Simulation summary

Mo substituting for Nb in MgTaNbO6 (P-421m) (1 in 4) was studied in DFT-PBEsol, where its substitution energy equals 3.18 eV. Within MACE-MPA-0 (machine-learned potential), In substituting for Ge in WGeSi (I4mm) (1 in 9) is found to have a substitution energy of 1.61 eV. Within SevenNet-l3i5 (machine-learned potential), P_C (next to 2 Hf and 4 Ta) in HfTa₃C₄ (Pm3̄m, #221) (1 in 16) is found to have a substitution energy of 1.02 eV. S substituting for Se in 2H-WSe2 (P63/mmc) (1 in 16) was studied in DFT (LDA) (remark: doubtful: it includes the strain energy of another functional's geometry), where its substitution energy equals -0.84 eV. Within DFT-PBEsol, Sb_Si in ordered Ge₀.₅SiSn₀.₅C (Cm, #8) (1 in 10) is found to have a substitution energy of 2.44 eV. Zr_Y in yttrium antimonide (F4̄3m, #216) (1 in 16) was studied in SevenNet-l3i5 (machine-learned potential), where its substitution energy equals 0.71 eV. Within DFT-PBEsol, In_Zn in ZnN₂H₄Se (P2₁, #4) (1 in 4) is found to have a substitution energy of 1.51 eV. Within DFT-PBE, a vanadium atom occupying a Zr lattice site in Zr₃O (P6₃22, #182) (1 in 18) (remark: doubtful: it includes the strain energy of another functional's geometry) is found to have a substitution energy of 1.19 eV. Within WC, Au_Pb in La₂PbS₄ (I4̄2d, #122) (1 in 4) (remark: doubtful: it includes the strain energy of another functional's geometry) is found to have a substitution energy of 2.54 eV. Within PET-OMat-S (machine-learned potential), Hg substituting for Na in nitratine (NaNO3) (R-3c) (1 in 8) is found to have a substitution energy of 4.15 eV. Within DFT-PBEsol, Cu_Mg in ordered CsMgBr₁.₅I₁.₅ (P6̄m2, #187) (1 in 6) is found to have a substitution energy of 3.51 eV. Within TPSS, Sn substituting for Al (site 3 of 4) in Al4TeSeS2 (P3m1) (1 in 16) (remark: doubtful: it includes the strain energy of another functional's geometry) is found to have a substitution energy of 1.83 eV. Within RPBE, P_Si (site 1 of 3) in moissanite-6H (silicon carbide) (1 in 24) (remark: doubtful: it includes the strain energy of another functional's geometry) is found to have a substitution energy of 1.94 eV. Within DFT-PBE, a vanadium atom occupying a Zr lattice site in AlZr (P6̄m2, #187) (1 in 18) is found to have a substitution energy of 0.57 eV. Ag_Zn in ordered Mg₀.₇₅Zn₀.₂₅S (Pm3̄m, #221) (1 in 4) was studied in DFT-PBEsol, where its substitution energy equals 1.26 eV. Within rVV10, Cl substituting for Se (3-fold site) in GeSc2Se2Te2 (R3m) (1 in 8) is found to have a substitution energy of -0.66 eV. Within DFT-PBE, P_Ge (site 2 of 4) in ordered Sn₀.₁₂₅Si₀.₃₇₅Ge₀.₅ (P3m1, #156) (1 in 16) (remark: doubtful: it includes the strain energy of another functional's geometry) is found to have a substitution energy of -0.10 eV. Within revPBE, Ge_Si in α-tungsten disilicide (1 in 18) is found to have a substitution energy of 0.80 eV. Within DFT-r2SCAN, Cd_Sb (5-fold site) in SrCu₂Sb₂ (Cmme, #67) (1 in 12) is found to have a substitution energy of 1.31 eV. Ga_Ge (site 1 of 2) in Ge₂SiN₄ (Cc, #9) (1 in 8) was studied in DFT-PBEsol, where its substitution energy equals 0.79 eV. Within PBE+D3(BJ), Se_As in Sr₂AsF (P4/mmm, #123) (under -3% of biaxial strain in the (001) plane (on the ordered crystal's own axes), 1 in 8) (remark: doubtful: it includes the strain energy of another functional's geometry) is found to have a substitution energy of -0.67 eV. Within DFT-PBEsol, Co_Pt in FePtNi₆ (Fm3̄m, #225) (1 in 4) is found to have a substitution energy of 0.25 eV. Within r2SCAN+rVV10, Sb_Si in fluorite-type nickel disilicide (1 in 16) is found to have a substitution energy of 2.02 eV. Within MACE-MPA-0 (machine-learned potential), Mo_Zr in ZrTaB₄ (P6/mmm, #191) (1 in 4) is found to have a substitution energy of 2.59 eV.